First-principles data

Formula  System  Method  Remark  Apparent activation energy relative to the gas-phase reactant [eV]
reaction Ru(EtCp)(dmpd)* → Ru(cyclo[C(CHCH3)CHCHCHCH])(dmpd)* + H* on Ru(0001)  dmpd: 2,4-dimethylpentadienyl  optB88-vdW//rev-vdW-DF2  the same calculation in rev-vdW-DF2 missed its lab check  -1.06
H transfer from adsorbed Mo(N(CH₃)₂)4 to the surface to form Mo(CH₃NCH₂)(N(CH₃)₂)3* + H* on Mo(110) already covered with 11.4 Si atoms/nm²  1.75 nm² cell  rev-vdW-DF2  this method missed its lab check on clean surfaces' barriers  -0.98
the reaction MoOI4* → MoOI3* + I* on Si-terminated tetragonal MoSi2(112)  -  RPBE//rev-vdW-DF2  -  -2.16
reaction Rh(C2H4)2(Cp)* → Rh(cyclo[CCHCHCHCH])(C2H4)2* + H* on Rh(111) precovered with 1.3 (Cp) per nm²  1.57 nm² cell  optB88-vdW//rev-vdW-DF2  the same calculation in rev-vdW-DF2 missed its lab check on clean surfaces' barriers; any barrier to entering the layer is left out  -0.61